Simulation summary

1. monoclinic PbMgGe2O6 (C2/m): r2SCAN+rVV10 calculated least direct gap 3.65 eV
2. monoclinic P2S2F3 (Cm): HSE06 hybrid DFT calculated least direct gap 4.14 eV
3. rhombohedral barium nickel vanadate (BaNi2V2O8) (R-3): r2SCAN+rVV10 density 5.03 g/cm³, cohesive energy 5.86 eV/atom
4. orthorhombic Li8Zr2N5 (Imm2): r2SCAN meta-GGA energy of formation -0.8 eV/atom